First-principles data

Within r²SCAN, Pd2PtAl6 in Immm is found to have a transparency bandwidth above the lowest plasmon energy of 0.00 eV, a hyperbolic bandwidth of 0.00 eV, a C* (CIE L*C*h) of 24, a CIE L* of 94, a CIELAB red–green component of -7 and a b* (yellowness/blueness) of 23.
Cu₃Po₄Zn in I4̄2m was studied in r2SCAN+rVV10, where its transparency bandwidth above the lowest plasmon energy equals 0.00 eV, its hyperbolic bandwidth equals 0.00 eV, its C* (CIE L*C*h) equals 48, its CIE L* equals 55, its CIELAB red–green component equals 45 and its b* (yellowness/blueness) equals 17.
Within r2SCAN+rVV10, K3W2O7 in I4/mmm is found to have a transparency bandwidth above the lowest plasmon energy of 1.99 eV, a hyperbolic bandwidth of 0.82 eV, a C* (CIE L*C*h) of 14, a CIE L* of 33, a CIELAB red–green component of -2 and a b* (yellowness/blueness) of -14.
perovskite CaNbO₃ was studied in r²SCAN, where its transparency bandwidth above the lowest plasmon energy equals 2.73 eV, its hyperbolic bandwidth equals 0.00 eV, its C* (CIE L*C*h) equals 58, its CIE L* equals 39, its CIELAB red–green component equals 53 and its b* (yellowness/blueness) equals 22.
Ga₉Mg₃O₁₆ in P4̄m2 was studied in r²SCAN, where its transparency bandwidth above the lowest plasmon energy equals 0.00 eV, its hyperbolic bandwidth equals 0.51 eV, its C* (CIE L*C*h) equals 13, its CIE L* equals 20, its CIELAB red–green component equals 0.00 and its b* (yellowness/blueness) equals -13.
Within r²SCAN, Br₅Cu₂In₆O₅ in Cmcm is found to have a transparency bandwidth above the lowest plasmon energy of 0.00 eV, a hyperbolic bandwidth of 1.17 eV, a C* (CIE L*C*h) of 27, a CIE L* of 48, a CIELAB red–green component of -4 and a b* (yellowness/blueness) of 27.
Mg15Ti2O14NF4 in P2/m was studied in r²SCAN, where its transparency bandwidth above the lowest plasmon energy equals 0.20 eV, its hyperbolic bandwidth equals 0.84 eV, its C* (CIE L*C*h) equals 11, its CIE L* equals 35, its CIELAB red–green component equals 7 and its b* (yellowness/blueness) equals 8.
BiNa₂Sn in P4/mmm was studied in r2SCAN+rVV10, where its transparency bandwidth above the lowest plasmon energy equals 0.04 eV, its hyperbolic bandwidth equals 1.26 eV, its C* (CIE L*C*h) equals 3, its CIE L* equals 87, its CIELAB red–green component equals 0.00 and its b* (yellowness/blueness) equals -3.